SevenNet-0+D3(BJ) (machine-learned potential) gives tetragonal CClN in I4mm, #107 a lowest zone-center optical phonon frequency (negative if imaginary) of 94.30 1/cm. MACE-MPA-0 (machine-learned potential) predicts that Zr4NbCN4 in R3m has a lowest zone-center optical phonon frequency (negative if imaginary) of 77.59 1/cm. DFT (PBEsol) gives tetragonal FeRh2Ga3 in P4/mmm, #123 a lowest zone-center optical phonon frequency (negative if imaginary) of 91.63 1/cm. DFT (PBEsol) predicts that tetragonal RaAgSCl in P4/nmm, #129 has a lowest zone-center optical phonon frequency (negative if imaginary) of 26.17 1/cm, an ε∞ (isotropic average) of 5.849 and a static refractive index n(0) averaged over directions of 2.419. SevenNet-l3i5 (machine-learned potential) predicts that rhombohedral WHf3S4Se4 in R3m, #160 has a lowest zone-center optical phonon frequency (negative if imaginary) of 35.68 1/cm. DFT (PBEsol) predicts that monoclinic ZnPb2SnS4 in C2/m, #12 has a lowest zone-center optical phonon frequency (negative if imaginary) of -45.98 1/cm. rigid-ion Morse (force field) predicts that Ba3MnO4 in R-3c (remark: doubtful: it relaxed to a cell whose proportions differ from the given one's by over 8%) has a lowest zone-center optical phonon frequency (negative if imaginary) of -25.02 1/cm. DFT (PBEsol) gives tetragonal ZnCu2Ag in P4/mmm, #123 a lowest zone-center optical phonon frequency (negative if imaginary) of 117.5 1/cm. DFT (PBEsol) predicts that Ba2SbTaO6 in R-3 (at 6 GPa) has a lowest zone-center optical phonon frequency (negative if imaginary) of 34.65 1/cm. DFT (PBEsol) gives tetragonal MgCoPd2B in P4/mmm, #123 a lowest zone-center optical phonon frequency (negative if imaginary) of 34.39 1/cm. PET-OMat-S (machine-learned potential) predicts that tetragonal Ta2RuGe2 in P4/mbm, #127 has a lowest zone-center optical phonon frequency (negative if imaginary) of 62.67 1/cm. DFT (PBEsol) gives monoclinic CdSbO2Cl in C2/m, #12 a lowest zone-center optical phonon frequency (negative if imaginary) of 11.07 1/cm, an ε∞ (isotropic average) of 5.491 and a static refractive index n(0) averaged over directions of 2.343.